First-principles data

1. Ba2Sc2AsP in Imma: PET-OMAD-S (machine-learned potential) (remark: without LO-TO splitting) top optical phonon 303 cm-1
2. MoNiGa in Imma: SOGGA volume 13 Å³/atom
3. MgPd3Cu2 in P-3m1: DFT (PBEsol) energy of formation -0.4 eV/atom
4. Cs5F4Cl in C2/m: DFT (PBEsol) mean electron mass 0.41 m_e
5. In2Al2PAs3 in R3m, +3.38% shear, axes [1-100] and [11-20]: HISS computed band gap 1.9 eV
6. ordered Mg0.25Cd0.25Zn0.5 in I4/mmm: BEEF-vdW volume 19 Å³/atom
7. La4O in Pm-3m: DFT (PBEsol) volume 27 Å³/atom
8. Y3Ru2Ni in P4/mmm: DFT (r2SCAN) lattice constant a 3.403 Å, lattice constant c 10.05 Å, density 7.527 g/cm³, mean distance to the nearest neighbour 2.915 Å, shortest distance from Y to its first shell of neighbours 2.898 Å, longest distance from Y to its first shell of neighbours 2.966 Å